Calculated properties

Formula & Symmetry & Theory & Spin-splitting energy ΔE (VB) [meV] & Spin-splitting parameter α of the valence band [eV Å] & Conduction-band spin splitting Δc [meV] & Conduction band spin splitting parameter αc [eV Å] \\
\hline
CaMgP2O7 & P-1 & r2SCAN + spin-orbit coupling & 0.00 & 0.00 & 0.00 & 0.00 \\
Na3ThP3O11 & #2 & r2SCAN + spin-orbit coupling & 0.00 & 0.00 & 0.00 & 0.00 \\
MgCe2K2Se6 & #12 & r2SCAN + spin-orbit coupling & 0.00 & 0.00 & 0.00 & 0.00 \\
Na3BP2O8 & C2/c & r2SCAN + spin-orbit coupling & 0.00 & 0.00 & 0.00 & 0.00 \\